Simulation summary

ωB97M-V/SMD//B3LYP-D4 predicts that the first-formed intermediate in the aqueous reaction of HF with the SiO2 model cluster Si(OH)3-OSi(OH)3 that cleaves the silicon–oxygen bond (6 further explicit waters, etchant at 1 mol/L, associative path; at this point: adduct) has a Wiberg bond index of the Si–O bond to the leaving group of 0.67, an IAO net charge q(Si) of the central atom of 1.91 e, a net atomic charge of the leaving O from IAO population analysis of -1.02 e and a WBI of the newly formed Si–F bond of 0.41. ωB97M-V/SMD//B3LYP-D4 predicts that the second transition state in the aqueous cleavage of the Si-O bond of Si(CH3)(OH)2-OSiH3 (a cluster model of a low-k organosilicate) by F⁻ (6 further explicit waters, etchant at 1 mol/L, associative path; at this point: Si-O breaks) has a Wiberg bond index of the Si–O bond to the leaving group of 0.23, an IAO net charge q(Si) of the central atom of 1.83 e and a net atomic charge of the leaving O from IAO population analysis of -1.04 e. ωB97M-V/SMD//B3LYP-D4 gives the second intermediate in the aqueous cleavage of the Si-O bond of Si(OH)3-OB(OH)2 (a cluster model of borosilicate glass) by HF with H3PO4 (3 further explicit waters, etchant at 1 mol/L, its parts already together, associative path; at this point: adduct) a Wiberg bond index of the Si–O bond to the leaving group of 0.47, an IAO net charge q(Si) of the central atom of 1.93 e, a net atomic charge of the leaving O from IAO population analysis of -0.83 e and a WBI of the newly formed Si–F bond of 0.50. ωB97M-V/SMD//B3LYP-D4 gives the first transition state in the aqueous cleavage of the Si-O bond of Si(CH3)2-O in the ring Si(CH3)2O(SiH2O) (a cluster model of a low-k organosilicate) by acid hydrolysis with H3O⁺ (3 further explicit waters, etchant at 1 mol/L, associative path; at this point: Si-O forms) a Wiberg bond index of the Si–O bond to the leaving group of 0.64, an IAO net charge q(Si) of the central atom of 1.69 e, a net atomic charge of the leaving O from IAO population analysis of -0.97 e and a Si-O WBO (bond being formed) of 0.08. ωB97M-V/SMD//B3LYP-D4 predicts that the intermediate in the aqueous cleavage of the Si-O bond of Si(CH2OH)(OH)2-OSiH3 (a cluster model of a low-k film or a silane's monolayer) by acid hydrolysis with H3O⁺ (3 further explicit waters, etchant at 1 mol/L, associative path; at this point: adduct) has a Wiberg bond index of the Si–O bond to the leaving group of 0.42, an IAO net charge q(Si) of the central atom of 1.78 e and a net atomic charge of the leaving O from IAO population analysis of -0.86 e. ωB97M-V/SMD//B3LYP-D4 gives the first intermediate in the aqueous cleavage of the Si-O bond of Si(NH2)2(OH)-OSiH3 (a cluster model of silicon oxynitride) by H2F3⁻ (3 further explicit waters, etchant at 1 mol/L, associative path; at this point: adduct) a Wiberg bond index of the Si–O bond to the leaving group of 0.66, an IAO net charge q(Si) of the central atom of 1.85 e, a net atomic charge of the leaving O from IAO population analysis of -1.03 e and a WBI of the newly formed Si–F bond of 0.49. ωB97M-V/SMD//B3LYP-D4 predicts that the second transition state in the aqueous cleavage of the Si-O bond of Si(OH)3-OTi(OH)3 (a cluster model of a silicate of Ti) by water (helped by H3PO4) (3 further explicit waters, etchant at 1 mol/L, associative path; at this point: Si-O breaks) has a Wiberg bond index of the Si–O bond to the leaving group of 0.23, an IAO net charge q(Si) of the central atom of 1.89 e and a net atomic charge of the leaving O from IAO population analysis of -0.69 e. ωB97M-V/SMD//B3LYP-D4 gives the fifth transition state in the aqueous cleavage of the Si-O bond of SiF3-OSiH3 (a cluster model of SiO2) by OH⁻ (6 further explicit waters, etchant at 1 mol/L, associative path; at this point: Si-O breaks) a Wiberg bond index of the Si–O bond to the leaving group of 0.14, an IAO net charge q(Si) of the central atom of 1.97 e and a net atomic charge of the leaving O from IAO population analysis of -0.89 e. ωB97M-V/SMD//B3LYP-D4 gives IM2 in H2O-driven scission of the Si–O bond of the SiO2 model cluster Si(OSiH3)(OH)2–OSiH3 in water (4 further explicit waters, in pure water, associative path; at this point: adduct) a Wiberg bond index of the Si–O bond to the leaving group of 0.50, an IAO net charge q(Si) of the central atom of 1.85 e and a net atomic charge of the leaving O from IAO population analysis of -1.01 e. ωB97M-V/SMD//B3LYP-D4 predicts that Si(OSiH3)(OH)2-OSiH3 (SiO2 cluster model) + F⁻ at TS1 of aqueous Si-O bond cleavage (6 further explicit waters, etchant at 1 mol/L, associative path; at this point: Si-F forms) has a Wiberg bond index of the Si–O bond to the leaving group of 0.64, an IAO net charge q(Si) of the central atom of 1.89 e, a net atomic charge of the leaving O from IAO population analysis of -1.03 e and a Si-F WBO (bond being formed) of 0.22. ωB97M-V/SMD//B3LYP-D4 predicts that the transition state in the aqueous cleavage of the Si-O bond of Si(CH3)2-O in the ring Si(CH3)2O(SiH2O)2 (a cluster model of a low-k organosilicate) by H3PO4 (3 further explicit waters, etchant at 1 mol/L, direct path with no adduct; at this point: Si-O forms, Si-O breaks and 3 H transfers) has a Wiberg bond index of the Si–O bond to the leaving group of 0.45, an IAO net charge q(Si) of the central atom of 1.62 e, a net atomic charge of the leaving O from IAO population analysis of -1.00 e and a Si-O WBO (bond being formed) of 0.38. ωB97M-V/SMD//B3LYP-D4 predicts that the third intermediate in the aqueous cleavage of the Si-O bond of SiF3-OGa(OH)2(H2O) (a cluster model of a silicate of Ga) by HF2⁻ (3 further explicit waters, etchant at 1 mol/L, associative path; at this point: adduct) has a Wiberg bond index of the Si–O bond to the leaving group of 0.44, an IAO net charge q(Si) of the central atom of 2.00 e and a net atomic charge of the leaving O from IAO population analysis of -0.83 e. ωB97M-V/SMD//B3LYP-D4 predicts that the first transition state in the aqueous cleavage of the Si-O bond of SiF3-OGa(OH)2(H2O) (a cluster model of a silicate of Ga) by F⁻ (3 further explicit waters, etchant at 1 mol/L, associative path; at this point: Si-F forms) has a Wiberg bond index of the Si–O bond to the leaving group of 0.88, an IAO net charge q(Si) of the central atom of 2.07 e, a net atomic charge of the leaving O from IAO population analysis of -1.02 e and a Si-F WBO (bond being formed) of 0.14. ωB97M-V/SMD//B3LYP-D4 gives the first intermediate in the aqueous cleavage of the Si-O bond of SiF-O at a corner of the cage Si4O6, whose other corners bear H (a cluster model of SiO2) by H3PO4 (3 further explicit waters, etchant at 1 mol/L, associative path; at this point: adduct) a Wiberg bond index of the Si–O bond to the leaving group of 0.64. ωB97M-V/SMD//B3LYP-D4 predicts that the second transition state in the aqueous cleavage of the Si-O bond of Si(CH3)2F-OSiH3 (a cluster model of a low-k organosilicate) by water (helped by H3PO4) (3 further explicit waters, etchant at 1 mol/L, associative path; at this point: Si-O breaks and 2 H transfers) has a Wiberg bond index of the Si–O bond to the leaving group of 0.39, an IAO net charge q(Si) of the central atom of 1.72 e and a net atomic charge of the leaving O from IAO population analysis of -0.93 e. ωB97M-V/SMD//B3LYP-D4 predicts that the transition state in the aqueous cleavage of the Si-O bond of Si(C2H5)(CH3)2-OSiH3 (a cluster model of a silylated oxide or low-k film) by HF (3 further explicit waters, etchant at 1 mol/L, direct path with no adduct; at this point: Si-F forms, Si-O breaks and 4 H transfers) has a Wiberg bond index of the Si–O bond to the leaving group of 0.42, an IAO net charge q(Si) of the central atom of 1.52 e, a net atomic charge of the leaving O from IAO population analysis of -1.00 e and a Si-F WBO (bond being formed) of 0.35. ωB97M-V/SMD//B3LYP-D4 predicts that the intermediate in the aqueous cleavage of the Si-O bond of Si(CH3)2-O in the ring Si(CH3)2O(SiH2O)3 (a cluster model of a low-k organosilicate) by OH⁻ (3 further explicit waters, etchant at 1 mol/L, associative path; at this point: adduct) has a Wiberg bond index of the Si–O bond to the leaving group of 0.40, an IAO net charge q(Si) of the central atom of 1.64 e and a net atomic charge of the leaving O from IAO population analysis of -1.01 e. ωB97M-V/SMD//B3LYP-D4 gives the intermediate in the aqueous cleavage of the Si-O bond of Si(OH)2-O in the ring Si(OH)2O(SiH2O)4 (a cluster model of SiO2) by H2F3⁻ (3 further explicit waters, etchant at 1 mol/L, associative path; at this point: adduct) a Wiberg bond index of the Si–O bond to the leaving group of 0.58, an IAO net charge q(Si) of the central atom of 1.89 e, a net atomic charge of the leaving O from IAO population analysis of -1.03 e and a WBI of the newly formed Si–F bond of 0.41. ωB97M-V/SMD//B3LYP-D4 gives the first transition state in the aqueous cleavage of the Si-O bond of Si(OH)3-OC2H5 (a cluster model of deposited SiO2) by HF with H3O⁺ (3 further explicit waters, etchant at 1 mol/L, its parts already together, associative path; at this point: Si-F forms and 3 H transfers) a Wiberg bond index of the Si–O bond to the leaving group of 0.60, an IAO net charge q(Si) of the central atom of 1.91 e, a net atomic charge of the leaving O from IAO population analysis of -0.70 e and a Si-F WBO (bond being formed) of 0.20. ωB97M-V/SMD//B3LYP-D4 predicts that the fourth transition state in the aqueous cleavage of the Si-O bond of SiF3-OAl(OH)3⁻ (a cluster model of a silicate of Al) by OH⁻ (3 further explicit waters, etchant at 1 mol/L, associative path; at this point: Si-O forms) (remark: continuum solvation is poor at so high a charge) has a Wiberg bond index of the Si–O bond to the leaving group of 0.56, an IAO net charge q(Si) of the central atom of 1.97 e, a net atomic charge of the leaving O from IAO population analysis of -0.85 e and a Si-O WBO (bond being formed) of 0.09. ωB97M-V/SMD//B3LYP-D4 predicts that TS1 (aqueous Si–O cleavage by HF2⁻, Si(OH)2F-OSi(OH)3 cluster model of SiO2) (no further explicit waters, etchant at 1 mol/L, associative path; at this point: Si-F forms) has a Wiberg bond index of the Si–O bond to the leaving group of 0.69, an IAO net charge q(Si) of the central atom of 1.98 e, a net atomic charge of the leaving O from IAO population analysis of -1.03 e and a Si-F WBO (bond being formed) of 0.22. ωB97M-V/SMD//B3LYP-D4 gives the first transition state in the aqueous cleavage of the Si-O bond of Si(CH2CH2CF3)(OH)2-OSiH3 (a cluster model of a low-k film or a silane's monolayer) by HF (3 further explicit waters, etchant at 1 mol/L, associative path; at this point: Si-F forms and H transfer) a Wiberg bond index of the Si–O bond to the leaving group of 0.63, an IAO net charge q(Si) of the central atom of 1.82 e, a net atomic charge of the leaving O from IAO population analysis of -1.03 e and a Si-F WBO (bond being formed) of 0.22. ωB97M-V/SMD//B3LYP-D4 predicts that the first transition state in the aqueous cleavage of the Si-O bond of SiF3-OSn(OH)3 (a cluster model of a silicate of Sn) by HF with H3O⁺ (3 further explicit waters, etchant at 1 mol/L, its parts already together, associative path; at this point: Si-F forms and H transfer) has a Wiberg bond index of the Si–O bond to the leaving group of 0.85, an IAO net charge q(Si) of the central atom of 2.06 e, a net atomic charge of the leaving O from IAO population analysis of -1.03 e and a Si-F WBO (bond being formed) of 0.20. ωB97M-V/SMD//B3LYP-D4 predicts that the first intermediate in the aqueous cleavage of the Si-O bond of SiF-O at a corner of the cube Si8O12, whose other corners bear H (a cluster model of SiO2) by HF2⁻ (3 further explicit waters, etchant at 1 mol/L, associative path; at this point: adduct) has a Wiberg bond index of the Si–O bond to the leaving group of 0.54, an IAO net charge q(Si) of the central atom of 1.95 e and a net atomic charge of the leaving O from IAO population analysis of -1.01 e.